Calculated properties

| compound | case | theory | remark | result |
|---|---|---|---|---|
| C54 TiSi2(001) / 4 atomic planes of bcc Mo(110) / C54 TiSi2(001) junction | bottom/middle/top, coincidence cell of 4:11:4 surface cells, strained by ≤ 2.6%, close-packed rows at 13° (middle vs bottom) and 13° (top vs middle), c > b > a | RPBE | the same calculation in r2SCAN missed its lab check; an idealized interface | W_ad of the Mo/upper TiSi2 interface 3.53 J m-2 |
| coincidence interface of Mo(110) with Al-terminated α-Al2O3(0001) | 11:4 coincidence cell, rotation angle 7.1°, Al2O3 strained by 2.4% and -3.9% | RPBE | the same calculation in r2SCAN missed its lab check; an idealized interface; the partner is strained, as a thick film wouldn't be | work of adhesion (W_adh) 0.99 J m-2; W_sep, each face keeping its interfacial atoms 1.55 J m-2 |
| the coincidence interface of Ru(0001) with Ti-terminated TiN(111) | matched at 16:13 surface cells, rotated by 13.9°, TiN strained by 0.3% and 0.3% | r2SCAN | this method missed its lab check; an idealized interface | work of adhesion (W_adh) 5.19 J m-2 |
| Cu/Ti/Cu sandwich with fcc (111) leads and a 2-plane hcp Ti(0001) spacer | films in order from the bottom, supercell of 4/3/4 surface cells, strained ≤ 0.4% to match, close-packed rows of each film at 30° then 30° to those of the film below, lower and upper leads as twin variants | RPBE | the same calculation in r2SCAN missed its lab check; an idealized interface; a lower structure may exist | W_ad of the Ti/upper Cu interface 2.69 J m-2 |
| bcc W(110) / 3 atomic planes of N-terminated rock-salt TiN(111) / fcc Cu(111) junction | stacking sequence from the bottom, 10:9:12 surface-cell match, coherency strain at most 2.2%, relative azimuthal rotation of close-packed rows between neighbours 0° then 29° | r2SCAN | this method missed its lab check; an idealized interface | work of adhesion per unit area between the lower tungsten crystal and TiN 8.16 J m-2; adhesion energy per unit area at the upper Cu/TiN interface 1.87 J m-2 |
| hcp Ru(0001) / LaSi2(100) (ThSi2 type) junction | bottom-to-top order, 30:3 surface-cell match, maximum strain 1.5%, 26° twist between close-packed rows of successive crystals | RPBE | the same calculation in r2SCAN missed its lab check; an idealized interface | work of adhesion between lower ruthenium and upper LaSi2 2.43 J m-2 |
| bcc Mo(110) / bcc W(110) junction | bottom → top, ε_max = 0.3%, close-packed rows ∥ | r2SCAN | this method missed its lab check; an idealized interface | work of adhesion between lower molybdenum and upper tungsten 6.59 J m-2 |
| hcp Ru(0001) / PdSi(010) (MnP type) junction | bottom-to-top order, 16:3 surface-cell match, maximum strain 1.6%, 9° twist between close-packed rows of successive crystals | r2SCAN | this method missed its lab check; an idealized interface; a lower structure may exist | work of adhesion between lower ruthenium and upper PdSi 3.63 J m-2 |
| the fcc Cu(111) / bcc Mo(001) junction | listed from the bottom up, matched at 9:5 surface cells, strained by up to 1.1%, each crystal's close-packed rows turned from the last one's by 16° | PBEsol | the same calculation in r2SCAN missed its lab check; an idealized interface | work of adhesion between lower copper and upper molybdenum 3.56 J m-2 |
| CsCl-type NiAl(110) / CsCl-type IrAl(110) junction | bottom → top, ε_max = 2.3%, close-packed rows ∥ | r2SCAN | this method missed its lab check; an idealized interface | adhesion energy of IrAl on NiAl 3.82 J m-2 |
| hcp Ru(0001) / Ca-terminated CrB-type CaSi(010) junction | bottom layer first, 6 lower to 2 upper surface cells, strain at most 2%, close-packed rows parallel | RPBE | the same calculation in r2SCAN missed its lab check; an idealized interface; a lower structure may exist | work of adhesion between lower ruthenium and upper CaSi 1.97 J m-2 |
| fcc/C40 interface with Rh(111) ∥ VSi2(0001) | bottom layer first, 3 lower to 1 upper surface cells, strain at most 1.4%, close-packed rows parallel | PBEsol | the same calculation in r2SCAN missed its lab check; an idealized interface | work of adhesion between lower rhodium and upper VSi2 5.30 J m-2 |
| FCC Ir (111)/BCC Ta (110) (2 atomic layers)/FCC Ir (111) stack | films in order from the bottom, supercell of 6/5/6 surface cells, strained ≤ 0.9% to match, close-packed rows of each film at 19° then 19° to those of the film below, lower and upper leads as twin variants | RPBE | the same calculation in r2SCAN missed its lab check; an idealized interface | W_ad of the Ta/upper Ir interface 4.97 J m-2 |
| fcc Ir(111) / 1 atomic plane of bcc W(110) / fcc Ir(111) junction | films in order from the bottom, supercell of 15/14/15 surface cells, strained ≤ 1.8% to match, close-packed rows of each film at 11° then 11° to those of the film below, lower and upper leads as twin variants | RPBE | the same calculation in r2SCAN missed its lab check; an idealized interface; a layer is distorted or partly rebuilt | W_ad of the W/upper Ir interface 5.93 J m-2 |
| fcc-Cu(111)/hcp-Ru(0001) heterointerface | listed from the bottom up, coherent, strained by up to 3.5%, close-packed rows parallel | r2SCAN | this method missed its lab check; an idealized interface | work of adhesion between lower copper and upper ruthenium 3.72 J m-2 |
| Ti-terminated rock-salt TiN(111) / Al-terminated θ-CuAl2(110) junction | bottom-to-top order, 19:7 surface-cell match, maximum strain 1.4%, 10° twist between close-packed rows of successive crystals | RPBE | the same calculation in r2SCAN missed its lab check; an idealized interface | adhesion energy of CuAl2 on TiN 2.66 J m-2 |
| C54 TiSi2(001) / 4 atomic planes of hcp Ti(0001) / C54 TiSi2(001) junction | bottom/middle/top, coincidence cell of 7:19:7 surface cells, strained by ≤ 1.2%, close-packed rows at 11° (middle vs bottom) and 11° (top vs middle), c > b > a | r2SCAN | this method missed its lab check; an idealized interface; a lower structure may exist | W_ad of the Ti/upper TiSi2 interface 3.73 J m-2 |
| junction with 2 atomic layers of NaCl-type TiN(001) sandwiched between bcc Mo(110) electrodes | stacking sequence from the bottom, 7:5:7 surface-cell match, coherency strain at most 2.6%, relative azimuthal rotation of close-packed rows between neighbours 9° then 9° | PBEsol | the same calculation in r2SCAN missed its lab check; an idealized interface | adhesion energy per unit area at the upper Mo/TiN interface 2.96 J m-2 |
| Pd3Si-terminated Fe2P-type Pd2Si(0001) / 7 atomic planes of N-terminated rock-salt TiN(111) / Pd3Si-terminated Fe2P-type Pd2Si(0001) junction | films in order from the bottom, supercell of 3/13/3 surface cells, strained ≤ 2.6% to match, close-packed rows of each film at 7° then 7° to those of the film below, lower and upper leads as twin variants | PBEsol | the same calculation in r2SCAN missed its lab check; an idealized interface | adhesion work between TiN and the top Pd2Si 1.79 J m-2 |
| the C54 TiSi2(001) / 4 atomic planes of rock-salt TiN(001) / C54 TiSi2(001) junction | listed from the bottom up, matched at 5:12:5 surface cells, strained by up to 3.9%, each crystal's close-packed rows turned from the last one's by 15° then 15°, with a the shortest axis and c the longest | RPBE | the same calculation in r2SCAN missed its lab check; an idealized interface | adhesion work between TiN and the top TiSi2 1.09 J m-2 |
| the fcc Rh(111) / 4 atomic planes of CsCl-type RuAl(110) / fcc Rh(111) junction | listed from the bottom up, matched at 10:5:10 surface cells, strained by up to 3.2%, close-packed rows parallel, the two leads aligned | RPBE | the same calculation in r2SCAN missed its lab check; an idealized interface | adhesion energy per unit area at the upper Rh/RuAl interface 3.71 J m-2 |
| Si-terminated fluorite CoSi2(111) / 4 atomic planes of hcp Ru(0001) / Si-terminated fluorite CoSi2(111) junction | bottom layer first, near-coincidence cell with 7, 13 and 7 surface unit cells, strain no more than 1.3%, twist angles between neighbouring crystals' close-packed directions θ_1 = 5°, θ_2 = 5°, parallel lead orientations (no twin) | r2SCAN | this method missed its lab check; an idealized interface | W_ad of the Ru/upper CoSi2 interface 3.89 J m-2 |
| coincidence interface of tetragonal WSi2(110) with Ta-terminated WC-type TaN(0001) | 4:9 coincidence cell, rotation angle 0.2°, TaN strained by 3.1% and 2.3% | r²SCAN+rVV10 | the same calculation in r2SCAN missed its lab check; an idealized interface | work of adhesion (W_adh) 5.36 J m-2 |
| CsCl-type NiAl(110) / one sheet of 2H-TaS2 / CsCl-type NiAl(110) junction | layers from the bottom up, 4:5:4 surface unit cells, at most 1.4% strain, close-packed rows turned 25° then 25° layer by layer, zigzag rows for the sheet | rev-vdW-DF2 | the same calculation in r2SCAN missed its lab check; an idealized interface | work of adhesion (between the 2H-TaS2 and the upper NiAl) 1.23 J/m² |